LAK on r²SCAN geometries predicts that a Ga atom (bonded to 4 O; 3.04 Å from the defect) at an O vacancy holding one H (charge -1; as H on metal; the missing O was bonded to 2 Ga and 1 Zn; nearest metals Ga at 1.3 Å, Ga at 2.0 Å, Zn at 2.1 Å, Ga at 3.1 Å and Ga at 3.3 Å) in amorphous Ga-Zn oxide (Ga:Zn = 2:1) (remark: such values missed their lab check; a learned potential made the glass; metals trap two of the electrons, and in HSE06 such forms are almost never as stable as charge +1) has a NQCC C_Q for Ga-71 of -14.2 MHz.
r2SCAN predicts that wurtzite-type AlN with magnesium substituted on 33.3% and vanadium on 16.7% of the cation sites (stress-free, Al$_{24}$Mg$_{16}$V$_{8}$N$_{48}$ SQS supercell, one configuration) (remark: the same calculation in r2SCAN+rVV10 missed its lab check; functionals disagree widely) has a thickness-extensional coupling factor squared, k_t² of 13.9 %.
DD-PBE0 predicts that an interstitial O2 molecule in amorphous In-Ga-Zn oxide (In:Ga:Zn = 1:3:2) (at a site beside a void where it rests at charge 0 as a triplet O2 molecule, with O bonded to no metal, and O bonded to no metal) (remark: a learned potential made the glass; not checked against measurements, and a related check on crystals missed; one site in one model) has a (0/2-) charge transition level below the CBM of 0.96 eV, a (0/-) charge transition level below the CBM of 0.97 eV and a (-/2-) charge transition level below the CBM of 0.95 eV.
r²SCAN+rVV10 gives a single Sr atom on free-standing graphene with a divacancy whose rim is decorated with one H on each of its 4 atoms (adsorption site, 74-atom periodic sheet) an E$_{vac}$ − E$_{F}$ on the atom's side of 2.93 eV.